Calculated properties

Q: What does r2SCAN ΔSCF give for the H–As complex (Hᵢ–As_B) in zinc-blende boron monoarsenide (charge -1, atom: As with 3 B at 2.03 to 2.05 Å and 1 As at 2.59 Å, bonded to the defect's own As) (remark: such values missed their lab check; one k-point can split like atoms by about 0.3 eV)?
A: The initial-state contribution to the As 3d core-level shift relative to the perfect crystal is -0.92 eV.